4H-SiC, antisite C on the Si sublattice adjacent to a vacancy on the Si sublattice, 4H polytype, charge -3, spin 1/2, on the hexagonal site of Si and the quasi-cubic site of Si, about Cs symmetry, nucleus: C with 1 C at 1.67 Å and 3 Si at 1.92 to 1.94 Å, 2.6 Å from the atom with the most spin, mean of 2 alike
functional: PBEsol on HSE06 geometries
isotropic ¹³C hyperfine coupling constant: 15.3 MHz
¹³C anisotropic hyperfine parameter b (A∥ = a + 2b): 1.69 MHz
net unpaired spin inside the atomic Voronoi polyhedron: 0.014 electrons